r²SCAN gives the magnesium zinc oxide Mg5ZnO6 [P-6m2] (P = 2 GPa) a direction-averaged lattice contribution to the thermal conductivity at 300 K of 32.31 W/m·K, a basal-plane (⊥ c) lattice thermal conductivity at T = 300 K of 31.20 W/m·K, a c-axis phonon thermal conductivity κ_ph at T = 300 K of 34.53 W/m·K and an average lattice thermal conductivity of the isotopically pure crystal at 300 K of 33.83 W/m·K.
PET-OMat-S+D3(BJ) (machine-learned potential) gives ordered Mg0.5Zn0.5Te [P-4m2] a direction-averaged lattice contribution to the thermal conductivity at 300 K of 9.941 W/m·K, a basal-plane (⊥ c) lattice thermal conductivity at T = 300 K of 10.68 W/m·K, a c-axis phonon thermal conductivity κ_ph at T = 300 K of 8.462 W/m·K and an average lattice thermal conductivity of the isotopically pure crystal at 300 K of 10.28 W/m·K.
PET-OMAD-S (machine-learned potential) predicts that B2PSb [R3m] (P = 4 GPa) has a direction-averaged lattice contribution to the thermal conductivity at 300 K of 140.4 W/m·K, a basal-plane (⊥ c) lattice thermal conductivity at T = 300 K of 154.9 W/m·K, a c-axis phonon thermal conductivity κ_ph at T = 300 K of 111.6 W/m·K and an average lattice thermal conductivity of the isotopically pure crystal at 300 K of 163.9 W/m·K.
PET-OMAD-S (machine-learned potential) predicts that rutile tin dioxide (uniaxially strained by -1.5% along [110]) has a direction-averaged lattice contribution to the thermal conductivity at 300 K of 35.96 W/m·K, a basal-plane (⊥ c) lattice thermal conductivity at T = 300 K of 30.63 W/m·K, a c-axis phonon thermal conductivity κ_ph at T = 300 K of 46.63 W/m·K and an average lattice thermal conductivity of the isotopically pure crystal at 300 K of 37.78 W/m·K. Experiment gives unstrained SnO2 (P42/mnm) a thermal conductivity of 30.3 W/(m K) (ceramic, 311 K, 98% SnO2, bulk density 6.62 g/cm3). Experiment gives unstrained SnO2 (rutile, P42/mnm) a thermal conductivity of 55 W/(m K) (in the basal plane). Experiment gives unstrained SnO2 (tetragonal, P42/mnm) a thermal conductivity of 51.4 W/(m K) (single crystal, along c, 298 K, laser flash).
PET-OMAD-S (machine-learned potential) gives ZrSnO4 [C2/c] a direction-averaged lattice contribution to the thermal conductivity at 300 K of 6.411 W/m·K and an average lattice thermal conductivity of the isotopically pure crystal at 300 K of 6.461 W/m·K.
PET-OMAD-S (machine-learned potential) predicts that Mg4ZnO5 [Immm] (at 8 GPa) has a direction-averaged lattice contribution to the thermal conductivity at 300 K of 22.24 W/m·K and an average lattice thermal conductivity of the isotopically pure crystal at 300 K of 23.51 W/m·K.
r²SCAN gives the magnesium scandium aluminum oxide Mg2ScAl3O8 [R-3m] a direction-averaged lattice contribution to the thermal conductivity at 300 K of 26.84 W/m·K, a basal-plane (⊥ c) lattice thermal conductivity at T = 300 K of 24.29 W/m·K, a c-axis phonon thermal conductivity κ_ph at T = 300 K of 31.95 W/m·K and an average lattice thermal conductivity of the isotopically pure crystal at 300 K of 27.09 W/m·K.
PBEsol gives ordered Cd0.75Hg0.25Se [P-43m] a direction-averaged lattice contribution to the thermal conductivity at 300 K of 2.523 W/m·K and an average lattice thermal conductivity of the isotopically pure crystal at 300 K of 2.547 W/m·K.